an extra Na atom in organosilicate glass (SiCOH) with one methyl group to each Si, charge 0, mean over cells; r²SCAN (remark: not checked against measurements; the glass is a bond-switching model; charge or spin leaves the guest in some cells); overall barrier to travel 10 Å from the most stable position 0.57 eV
aqueous Si–N hydrolysis of the Si(NH2)3-NHSi(NH2)3 cluster model of SiN_x with water as the attacking species, neat H₂O, associative path, 3 added explicit H₂O; PBE0-D3(BJ)/SMD//B3LYP-D4 (remark: this method missed its lab check); ΔG(separated reactants → product complex) at 25 °C -52.5 kJ mol⁻¹
rupture of the silicon–silicon bond in a Si(SiH3)F2-SiH3 cluster representing silicon by HF together with acetic acid in aqueous medium, with 3 extra water molecules treated explicitly, 1 mol L⁻¹ preassembled etchant, via an associative pathway; LC-ωPBE-D3(BJ)/SMD//B3LYP-D4 (remark: this method missed its lab check; rough, as its top isn't a saddle; B3LYP-D4 and ωB97M-V disagree, so the saddle may be misplaced); ΔG‡(25 °C, largest rise from reactants or any earlier minimum) 90.2 kJ mol⁻¹; log10 of the reaction rate per bond in 1/s from the Eyring equation at 25 °C with the preassociated etchant complex at 1 M -3.0
amorphous SiCN:H dielectric whose H atomic fraction is 39% (represented by Si36N22C28H54), reaction Si-H + HBr → Si-Br + H2 of one molecule with one Si-H bond, at one 1.5 Å bond picked for a low transition state, with the attacked Si bonded to 1 H, 2 N and 1 C, and the leaving H to 1 Si, in the product; r2SCAN+rVV10 (remark: the glass is a bond-switching model); distance of the molecule's bromine atom from the attacked silicon atom 2.32 Å
bimolecular gas-phase exchange In(CH3)3 + SiCl4 → In(CH3)2Cl + SiCl3CH3; transition-state theory with Eckart tunneling on PW6B95-D3(BJ)//ωB97X-D3(BJ) (remark: not checked against measurements); log10 k_HPL at 100 °C (k in cm³/molecule/s) -28.6; log10 k_HPL at 200 °C (k in cm³/molecule/s) -25.8; log10 k_HPL at 300 °C (k in cm³/molecule/s) -24.0; log10 k_HPL at 400 °C (k in cm³/molecule/s) -22.7
low quartz (silica), complex formed by interstitial F and a N dopant on an O site (F_i–N_O), charge +1, spin 1/2, about C1 symmetry, nucleus: Si with 3 O at 1.58 to 1.59 Å and 1 N at 1.85 Å, 1.85 Å from the atom with the most spin; DD-PBE0 on HSE06 geometries (remark: the isotropic part lacks core polarization); A_iso(²⁹Si) 25.5 MHz; ²⁹Si dipolar hyperfine coupling T (A∥ = a_iso + 2T) 0.37 MHz
Pd + Lu system (two neutral atoms in free space), different orbitals for different spins, lowest state found; scalar-relativistic r2SCAN; net number of unpaired electrons at 0.35 Å 1; net number of unpaired electrons at 0.4 Å 1; net number of unpaired electrons at 0.45 Å 3; net number of unpaired electrons at 0.5 Å 3; net number of unpaired electrons at 0.6 Å 3; net number of unpaired electrons at 0.7 Å 3
bixbyite In2O3 in Ia-3, Ru on In's site, on the 8a site with 6 O neighbours at a mean 2.18 Å; DD-RSH-CAM (remark: a further charge may be stable); lowest stable charge state 0.00 e
Cu in Fm-3m, Ni-O pair (Ni on Cu's site and interstitial O), 108-site supercell; r²SCAN (remark: not checked against measurements; only an order of magnitude, with no vibrational entropy); log10 of the equilibrium association constant K = [XY]/([X][Y]) in dilute solution at 100 °C (pair and free-solute concentrations per host atom) 2.0; log10 of the equilibrium association constant K = [XY]/([X][Y]) in dilute solution at 400 °C (pair and free-solute concentrations per host atom) 1.4
bare TiN(100), C atom (bonded to 3 H and Si; one of 3 alike) of intact adsorbed trimethyl(pyrrolidino)silane, coverage 0.86 per nm²; PBEsol ΔSCF on r2SCAN+rVV10 geometries (remark: not checked against measurements; the hole is probably overscreened in this small cell); core-level C 1s binding-energy shift (relative to C bonded to 3 H and Si in gaseous SiMe3(NC4H8), after adding the adsorbate-free surface's work function) -1.25 eV
polar orthorhombic (Pca21) ZrO2 with Sc on 3.12% of the cation sites and Cl on 1.56% of the anion sites, stress-free, one quasi-random Zr31ScO63Cl cell; LDA (remark: not checked against measurements); cell length a 5.226 Å; lattice constant b 5.028 Å; c-axis lattice constant 5.038 Å
gaseous FeOBr, name: bromooxoiron; ωB97X-D3(BJ); zero-point energy 0.085 eV